First-principles data

| crystal | symmetry | theory | result |
|---|---|---|---|
| BaYAu₂Ge₂ (101̄2) | #187 | PBE | surface energy 0.64 J/m² |
| Cu₂CdMnO₆ | #12 | a learned potential, on a structure that the potential relaxed and DFT didn't | volume by a learned potential, on a structure that it relaxed and DFT didn't 11.47 Å³ per atom; formation energy by a learned potential, on a structure that it relaxed and DFT didn't -0.995 eV per atom; energy above rivals by a learned potential, on a structure that it relaxed and DFT didn't 160 meV per atom |